Computed values

| Compound | Symmetry | Case | Method | Work function [eV] |
|---|---|---|---|---|
| rhombohedral AcSn3 intermetallic | R-3m, #166 | (0001) face | r²SCAN | 3.51 |
| orthorhombic platinum copper hydride (Pt6Cu3H) | Pmmn, #59 | (031) face | r²SCAN | 5.43 |
| Mn3Co4Al | I4/mmm | (112) surface | r²SCAN | 4.12 |
| trigonal titanium cadmium boride (Ti3Cd2B4) | P-3m1, #164 | (0001) face | GGA-PBEsol | 4.55 |
| hexagonal Hf2W3Al intermetallic | P63/mmc, #194 | (0001) face | r²SCAN | 3.91 |
| rhombohedral Mg3In4 intermetallic | R-3, #148 | (02-21) face | r2SCAN+rVV10 | 4.00 |
| hexagonal neodymium yttrium germanide (Nd3Y2Ge3) | P63/mcm, #193 | (0001) face | r²SCAN | 2.44 |
| hexagonal copper selenide (Cu4Se3) | P63/m, #176 | (11-20) face | r²SCAN | 5.60 |
| trigonal ordered TiTe1.5S0.5 | P-3m1, #164 | (0001) face | r2SCAN+rVV10 | 5.16 |
| rhombohedral hafnium bismuth nitride (Hf2Bi2N) | R-3m, #166 | (0001) face | vdW-DF-cx | 4.01 |
| orthorhombic hafnium nickel boride (HfNiB) | Pnma, #62 | (101) face, treated as non-magnetic | r²SCAN | 3.33 |
| triclinic scandium zirconium molybdenum nitride (Sc2ZrMoN4) | P-1, #2 | (121) face | r²SCAN | 2.40 |
| Hg4Ti2Te3S | P-3m1 | (0001) surface | r²SCAN | 5.76 |
| alpha-CTa2 | - | (01-11) face | r²SCAN | 4.46 |
| tetragonal actinium nickel arsenide (AcNi2As2) | I4/mmm, #139 | (103) face, treated as non-magnetic | r²SCAN | 3.60 |
| orthorhombic ZrIr intermetallic | Pmma, #51 | (001) face | r²SCAN | 4.30 |